Simulation summary

Within r2SCAN, Cd4Be3Si3O12Te in No. 218 is found to have an electronic permittivity of 3.40, an ionic permittivity of 4.63, a refractive index of 1.84, a birefringence of 0.000, a reflectance below the gap of 0.088 and an electronic polarisability of 33.7 Å³ per formula unit.
Within PBEsol on HSE06 bands, electrons in the conduction band of HfSiO4 in No. 141 is found to have a density of states mass of all valleys at 300 K of 9.3 m_e, an effective density of states at 300 K of 71 ×10¹⁹ per cm³, a modelled Seebeck coefficient at 1e18 per cm3 at 300 K of -700 μV/K, a modelled highest power factor at 300 K of 13 μW/(cm K²), an electronic permittivity of 3.50 and a static permittivity of 12.3.
Within r2SCAN+rVV10, SrInAlTe4 in No. 125 is found to have a mean phonon frequency (Sr) of 89 cm-1, a mean phonon frequency (In) of 117 cm-1, a mean phonon frequency (Al) of 275 cm-1 and a mean phonon frequency (Te) of 97 cm-1.
Within PBEsol on HSE06 bands, electrons in the conduction band of Ca2SnO4 in No. 55 is found to have a density of states mass of all valleys at 300 K of 0.39 m_e, an effective density of states at 300 K of 0.60 ×10¹⁹ per cm³, a modelled Seebeck coefficient at 1e18 per cm3 at 300 K of -320 μV/K, a modelled highest power factor at 300 K of 3.4 μW/(cm K²), an electronic permittivity of 3.60 and a static permittivity of 12.7.
Within r2SCAN+U and HSE06, NiRuF6 in R-3 is found to have a strongest infrared line of 555 cm-1, a strongest infrared line's intensity of 1355 km/mol, a total infrared intensity of 2576 km/mol and a highest polar longitudinal frequency of 682 cm-1.
Within r2SCAN, CsNO3 in P31 is found to have a highest phonon frequency of 1446 cm-1, a highest longitudinal phonon frequency at gamma of 1446 cm-1, a mean phonon frequency of 464 cm-1, a Debye temperature of the mean phonon frequency of 890 K, a widest phonon gap of 544 cm-1 and a zero point energy of 86.3 meV/atom.
SnSbO4 in No. 65 was studied in r2SCAN, where its mean phonon frequency (Sn) equals 197 cm-1, its mean phonon frequency (Sb) equals 185 cm-1 and its mean phonon frequency (O) equals 408 cm-1.
Holes in BaCaMgBi2 in No. 36 was studied in HSE06 + spin-orbit coupling, where its highest power factor over relaxation time (with a coefficient of at least 100 microvolt per K, 300 K) equals 1.7 ×10¹⁰ W/(m K² s), its highest power factor over relaxation time (with a coefficient of at least 100 microvolt per K, 600 K) equals 5.5 ×10¹⁰ W/(m K² s) and its highest power factor over relaxation time (with a coefficient of at least 100 microvolt per K, 900 K) equals 13 ×10¹⁰ W/(m K² s).
ordered MgTe0.2Se0.8 in No. 119 (at T = 300 K) was studied in r2SCAN+rVV10, where its lattice thermal conductivity within one 100 nm grain (a) equals 7.6 W/(m K), its lattice thermal conductivity within one 100 nm grain (b) equals 7.6 W/(m K) and its lattice thermal conductivity within one 100 nm grain (c) equals 3.3 W/(m K).
Within r2SCAN, CoNi4 in No. 166 is found to have a mean phonon frequency (Co) of 201 cm-1 and a mean phonon frequency (Ni) of 208 cm-1.
Within r2SCAN + spin-orbit coupling, holes in Ag6Te2Se in No. 12 (remark: The undoped crystal's own electrons and holes change the coefficient by 10 μV/K or more up to 10¹⁹ per cm³ at 300 K, up to 10²⁰ at 600 K and up to 10²⁰ at 900 K, and the second set's often at heavier doping and lower temperature too. Those values, of which some even have their sign reversed, hang on the gap, and on giving electrons and holes the same relaxation time. r2SCAN usually makes a gap too narrow. HSE06 gives these bands a gap of 0.07 eV) is found to have a highest power factor over relaxation time (with a coefficient of at least 100 microvolt per K, 600 K) of 16 ×10¹⁰ W/(m K² s).
HoPS in No. 62 was studied in r2SCAN, where its strongest infrared line equals 238 cm-1, its strongest infrared line's intensity equals 287 km/mol, its total infrared intensity equals 968 km/mol and its highest polar longitudinal frequency equals 395 cm-1.
ordered In0.75Al0.25Sb in No. 215 was studied in r2SCAN+rVV10 and r2SCAN (remark: signs depend on the cell's orientation), where its piezoelectric strain coefficient (d14) equals -3.2 pC/N.
Within r2SCAN, Pb in No. 225 is found to have an electron phonon coupling lambda of 1.63, a superconducting temperature of 6.7 K, a superconducting temperature anisotropic of 7.0 K, a superconducting temperature by McMillan's formula of 6.2 K, a superconducting temperature by Allen and Dynes formula of 6.9 K and a superconducting gap of 1.3 meV. In the lab, Pb (Fm-3m) shows an electron–phonon coupling constant of 1.55 (approximate) and a superconducting temperature of 7.2 K (bulk metal).
In2AlCrS6 in C2/c was studied in HSE06, where its electronic permittivity equals 6.80, its refractive index equals 2.61, its birefringence equals 0.117, its reflectance below the gap equals 0.199 and its electronic polarisability equals 32.9 Å³ per formula unit.
Within r2SCAN, YRu2Ge2 in No. 139 is found to have a mean phonon frequency (Y) of 109 cm-1, a mean phonon frequency (Ru) of 185 cm-1 and a mean phonon frequency (Ge) of 209 cm-1.